formula; space group; functional; result; measured
Fe₂LuP₂; I4/mmm, no. 139; r2SCAN meta-GGA; "density 8.81 g/cm³; energy above competing phases 49 meV/atom; cohesive energy 4.95 eV/atom; states at Fermi level 0.38 per eV per atom"; -
2H-NiCsF₃; -; r2SCAN+U; density 4.69 g/cm³; -
CuTi; Pmma, no. 51; DFT (PBE); "density 6.38 g/cm³; cohesive energy 4.49 eV/atom; states at Fermi level 0.72 per eV per atom"; CuTi (amorphous): density = 6.25 g/cm³
TaVRu2; P4/mmm; DFT (PBE); "density 12.07 g/cm³; energy above competing phases 35 meV/atom; cohesive energy 7.00 eV/atom; states at Fermi level 1.45 per eV per atom"; -
VZrScF₉; P2/m, no. 10; r2SCAN+U; "density 2.70 g/cm³; energy above competing phases 91 meV/atom; states at Fermi level 0.22 per eV per atom"; -
CdCu₄Zr; F-43m, no. 216; DFT (PBE); "density 8.59 g/cm³; cohesive energy 3.66 eV/atom; states at Fermi level 0.18 per eV per atom"; -
MgTaNbO6; P3; DFT (PBE); "density 6.05 g/cm³; energy above competing phases 74 meV/atom; cohesive energy 6.65 eV/atom"; -
CrO₃; Ama2, no. 40; r2SCAN meta-GGA; "density 2.82 g/cm³; cohesive energy 4.64 eV/atom"; density = 2.81 g/cm³ (orthorhombic), cohesive energy = 4.4911 eV per atom (rhombic, 0 K)